First-principles data

Compound	Symmetry	Method	E<sub>onset</sub> (direct absorption, α = 1/μm) [eV]	Theoretical offset of the absorption onset above the band gap [eV]	E<sub>onset</sub> (direct absorption, α = 10/μm) [eV]	Direct absorption coefficient at 589 nm [per μm]	η<sub>max</sub> of an ideal 0.5 μm thick solar cell (direct transitions only) [%]
Ca2CoSi2O7	P-421m	r²SCAN+U shifted to the HSE06 gap	5.09	0.62	6.18	0.00	0.0
Cs<sub>5</sub>AuBr<sub>4</sub>	I4/mmm	r²SCAN+rVV10 shifted to the HSE06 gap	3.23	0.00	4.21	0.00	2.6
TlYGeS<sub>4</sub>	P2<sub>1</sub>/m	r²SCAN+rVV10 shifted to the HSE06 gap	3.30	0.44	3.93	0.00	2.9
BaZr(IO<sub>3</sub>)<sub>6</sub>	P-1	r²SCAN shifted to the HSE06 gap	4.88	0.12	5.03	0.00	0.0
PbP2O6	P21/c	r²SCAN shifted to the HSE06 gap with spin–orbit coupling	5.60	0.14	5.84	0.00	0.0
orthorhombic ZnSiN2	Pna21	r²SCAN shifted to the HSE06 gap	5.25	0.39	6.06	0.00	0.0
Li(NH<sub>3</sub>)<sub>2</sub>Cl	C2/c	r²SCAN+rVV10 shifted to the HSE06 gap	5.49	0.16	6.47	0.00	0.0
Cs<sub>2</sub>KU<sub>2</sub>Si<sub>4</sub>O<sub>14</sub>	P2/m	r²SCAN+U shifted to the HSE06 gap	3.14	0.38	5.80	0.00	1.4